Calculations on a tetragonal Al2CuCo2(110) slab (#139) (4.0 Å thick) with DFT-PBEsol yield a net spin moment of 0.44 μB/atom.

With DFT (r2SCAN), we obtain for orthorhombic ordered RbCl0.2I0.8 (#71) a volume of 47.7 A^3/atom.

With r2SCAN+D4, we obtain for a tetragonal ThAsS(101) slab (#129) (14.3 Å thick) a near-Fermi-level density of states (DOS, window half-width ≈ 0.2 eV) of 0.384 states/eV per atom.

Calculations on orthorhombic CuMgSb (#62) with SCAN+rVV10 yield a near-Fermi-level density of states (DOS, window half-width ≈ 0.4 eV) of 0.135 states/eV per atom.

Calculations on a hexagonal CuY2Mg3(10-10) slab (#194) (5.1 Å thick) with hybrid DFT (HSE06) yield a calculated VBM–CBM gap of 0.00 eV.

Calculations on tetragonal Zn3Be2SSe4 (#119) with hybrid DFT (HSE06) yield a volume of 20.0 A^3/atom.

With DFT-PBEsol, we obtain for the (110) surface of CuZnBi (F-43m) (4.4 Å film) an E_surf of 0.41 J/m^2.

With AM05, we obtain for a neutral Cu interstitial in InAl5P6 (C222) (24-atom cell, from the pure elements) (remark: doubtful: it includes the strain energy of another functional's geometry) an energy of formation of 1.52 eV.

With PET-OMAD-S (machine-learned potential), we obtain for orthorhombic Al2GaAs3 (#31) a Θ_D (elastic) of 343.5 K.

Calculations on the (100) surface of Co2N (Pnnm) (6.3 Å film) with WC (remark: doubtful: the average over energy may be far from the value at the Fermi level itself, and can even change the other way) yield a near-Fermi-level density of states (DOS, window half-width ≈ 0.2 eV) of 1.190 states/eV per atom.

Calculations on Te_Sn^{0} (site 1 of 3) in rhombohedral Sn3AuTe4 (#160) (periodic cell with 32 atoms) with DFT (r2SCAN) yield a near-Fermi-level density of states (DOS, window half-width ≈ 0.4 eV) of 0.332 states/eV per atom.

Calculations on rhombohedral AgF2H (#166) with SevenNet-0+D3(BJ) (machine-learned potential) yield a volume of 14.0 A^3/atom.